r2SCAN meta-GGA run on Y4Ti3SnO14 [R-3m] finished: crystallographic density Dx = 5.31 g cm⁻³, E_compound − E_competing phases = 10 meV per atom, cohesive energy (E_coh) = 6.79 eV atom⁻¹
r2SCAN meta-GGA run on TiLa2O5 [Pnma, #62] finished: crystallographic density Dx = 5.44 g cm⁻³, E_compound − E_competing phases = -24 meV per atom, cohesive energy (E_coh) = 7.02 eV atom⁻¹ [measured: density = 5500 kg/m³, or 5.5 g/cm³]
r2SCAN+D4 run on AsSe3 [C2/c], no spin finished: crystallographic density Dx = 4.31 g cm⁻³
r2SCAN+rVV10 run on titanium tritelluride (TiTe3) [P2_1/m, #11] finished: crystallographic density Dx = 6.53 g cm⁻³, E_compound − E_competing phases = 42 meV per atom, cohesive energy (E_coh) = 3.66 eV atom⁻¹, DOS at EF = 0.34 per eV per atom
r2SCAN meta-GGA run on Ga2Y4O [I4/mmm, #139] finished: crystallographic density Dx = 5.25 g cm⁻³, E_compound − E_competing phases = 69 meV per atom, cohesive energy (E_coh) = 4.89 eV atom⁻¹, DOS at EF = 0.25 per eV per atom
r2SCAN+rVV10 run on CuAu-type In0.5Ga0.5As finished: crystallographic density Dx = 5.50 g cm⁻³, E_compound − E_competing phases = 23 meV per atom, cohesive energy (E_coh) = 3.33 eV atom⁻¹
r2SCAN meta-GGA run on PdTa [P4/nmm, #129] finished: crystallographic density Dx = 14.56 g cm⁻³, E_compound − E_competing phases = -10 meV per atom, cohesive energy (E_coh) = 6.40 eV atom⁻¹, DOS at EF = 0.48 per eV per atom
r2SCAN meta-GGA run on ordered Ta2Ga0.5Al0.5C [P-6m2, #187] finished: crystallographic density Dx = 12.34 g cm⁻³, E_compound − E_competing phases = 4 meV per atom, cohesive energy (E_coh) = 7.27 eV atom⁻¹, DOS at EF = 0.34 per eV per atom
r2SCAN meta-GGA run on ordered BeGeSb0.5P1.5 [C2, #5] finished: crystallographic density Dx = 4.07 g cm⁻³, E_compound − E_competing phases = 57 meV per atom, cohesive energy (E_coh) = 3.71 eV atom⁻¹
r2SCAN+rVV10 run on Pt5Sc4Sr [R-3m, #166] finished: crystallographic density Dx = 10.46 g cm⁻³, E_compound − E_competing phases = 22 meV per atom, cohesive energy (E_coh) = 6.13 eV atom⁻¹, DOS at EF = 0.43 per eV per atom
r2SCAN meta-GGA run on Ba5Nb4O15 [P-3m1] finished: crystallographic density Dx = 6.24 g cm⁻³, E_compound − E_competing phases = -42 meV per atom, cohesive energy (E_coh) = 6.48 eV atom⁻¹
DFT (PBEsol) run on dichromium boride (Cr2B) [Fddd, #70] finished: crystallographic density Dx = 6.96 g cm⁻³, E_compound − E_competing phases = -7 meV per atom, DOS at EF = 0.93 per eV per atom [measured: density = 6.53 g/cm³ (orthorhombic, calculated from the unit cell)]
r2SCAN meta-GGA run on rock-salt SrO [Fm-3m] finished: crystallographic density Dx = 5.01 g cm⁻³, E_compound − E_competing phases = -831 meV per atom, cohesive energy (E_coh) = 5.28 eV atom⁻¹ [measured: density = 4.99 g/cm³ (rock salt, 300 K, X-ray density), cohesive energy = 5.2 eV per atom (atomization enthalpy at 298 K, from measured heats, thermochemical cycle)]
r2SCAN meta-GGA run on pyrochlore La2Hf2O7 [Fd-3m] finished: crystallographic density Dx = 7.93 g cm⁻³, E_compound − E_competing phases = -70 meV per atom, cohesive energy (E_coh) = 7.53 eV atom⁻¹ [measured: density = 7.84 g/cm³ (pyrochlore)]
r2SCAN meta-GGA run on zinc telluride (ZnTe) [F-43m, #216] finished: crystallographic density Dx = 5.61 g cm⁻³, E_compound − E_competing phases = -402 meV per atom, cohesive energy (E_coh) = 2.44 eV atom⁻¹ [measured: density = 5.639 g/cm³ (zincblende), cohesive energy = 2.36 eV per atom]
r2SCAN meta-GGA run on Sn5O10P2 [P-1, #2] finished: crystallographic density Dx = 4.55 g cm⁻³, E_compound − E_competing phases = 0 meV per atom, cohesive energy (E_coh) = 4.88 eV atom⁻¹